Simulation summary

Formula  Symmetry  Theory  Result
orthorhombic RaHfSeS2  Ima2  HSE06  theoretical least direct gap 1.49 eV
Y2Cu2Al  Cmmm  r²SCAN  net moment 0.00 μB/atom